Simulation summary

## SnPtS4 (C2/m), +1.5% uniaxial strain along [001]
PBE+D3(BJ) results
maximum distance from Sn to its first-shell neighbors: 2.588 Å
average strain perpendicular to the loading direction: -0.570 %